TiSe on ZnTe(001) was studied in r2SCAN with HSE06 band edges (remark: this method failed its lab check), where its electron barrier equals 1.35 eV and its hole barrier equals 0.61 eV.

a Pt2B(0001) (P6_3/mmc) contact on YNbO4(010) (C2/c) was studied in r2SCAN+rVV10 with HSE06 band edges (remark: this method failed a lab check: a barrier's change between two metals on one substrate), where its electron barrier equals 1.15 eV and its hole barrier equals 4.04 eV.

Within r2SCAN with HSE06 band edges, RuO2 on InAs(001) (remark: this method failed a lab check: a barrier's change between two contacts on one III–V crystal; this method failed a lab check: a barrier's change between two nitrides or other such compounds on Si or Ge) is found to have an electron barrier of -0.45 eV and a hole barrier of 0.70 eV.

Within r2SCAN with HSE06 band edges, AuCu on AlSb(001) (remark: this method failed its lab check) is found to have an electron barrier of 1.08 eV and a hole barrier of 0.49 eV.

Li on ZnO(10-10) was studied in r2SCAN with HSE06 band edges (remark: this method failed its lab check), where its electron barrier equals -0.52 eV and its hole barrier equals 3.02 eV.

Within r2SCAN+rVV10 with HSE06 band edges, Cmcm SrSn(010) on P-6m2 InSe(0001) (remark: this method failed a lab check: a barrier's change between two metals on one substrate) is found to have an electron barrier of -0.27 eV and a hole barrier of 1.37 eV.

Within r2SCAN with hybrid band edges, amorphous Ca0.5Si0.5O0.91N0.39 on GaN (remark: a learned potential made the glass; this method failed a lab check: barrier for electrons) is found to have an electron barrier of 2.137 eV.

ZrSi2 on InAs(110) was studied in r2SCAN with HSE06 band edges (remark: this method failed a lab check: a barrier's change between two contacts on one III–V crystal; this method failed a lab check: a barrier's change between two nitrides or other such compounds on Si or Ge), where its electron barrier equals -0.21 eV and its hole barrier equals 0.46 eV.

a Hf(10-10) (P6_3/mmc) contact on Sr3BiN(110) (Pm-3m) was studied in r2SCAN+rVV10 with HSE06 band edges (remark: this method failed a lab check: a barrier's change between two metals on one substrate), where its electron barrier equals 0.66 eV.

Within r2SCAN+rVV10 with HSE06 band edges, a Pt2Ge(10-10) (P-62m) contact on Ag2ZnSiO4(010) (Pc) (remark: this method failed a lab check: a barrier's change between two metals on one substrate) is found to have an electron barrier of 0.41 eV and a hole barrier of 1.77 eV.

a MnPt(001) (P4/mmm) contact on AgCuS(010) (Cmcm) was studied in r2SCAN+rVV10 with HSE06 band edges (remark: this method failed a lab check: a barrier's change between two metals on one substrate), where its electron barrier equals 0.38 eV and its hole barrier equals 0.75 eV.

Sc3Si5 on Ge(110) was studied in r2SCAN with HSE06 band edges, where its electron barrier equals 0.26 eV and its hole barrier equals 0.39 eV.

a 1L-MoTe2 channel with an amorphous Si0.6La0.4O1.8 dielectric was studied in r2SCAN with hybrid band edges (remark: a learned potential made the glass; this method failed its lab check), where its electron barrier equals 2.613 eV and its hole barrier equals 3.368 eV.

the Li(110)/CaF2(110) interface was studied in r2SCAN+rVV10 with HSE06 band edges, where its electron barrier equals 2.01 eV.

Within r2SCAN+rVV10 with HSE06 band edges, a LaPb3(100) (Pm-3m) contact on Cs2S3(010) (Cmc2_1) (remark: this method failed a lab check: a barrier's change between two metals on one substrate) is found to have an electron barrier of 0.50 eV and a hole barrier of 1.92 eV.

Within r2SCAN with HSE06 band edges, MnSi on AlN(0001) (remark: this method failed its lab check) is found to have an electron barrier of 2.26 eV and a hole barrier of 3.35 eV.